BaCo2F6 (space group P-31m), (11-20) surface, 5.3 Å film by PBEsol → max. atomic spin moment m$_{s}$ 2.503 μ_B
monoclinic NiTa$_{2}$Se$_{6}$ (space group C2/m), ultrathin sheet, layer number N = 1 by r2SCAN+D3(BJ) → ⟨d$_{NN}$⟩ 2.448 Å, vertical distance between the top and bottom atoms 3.766 Å, a 3.390 Å, cell length b 18.48 Å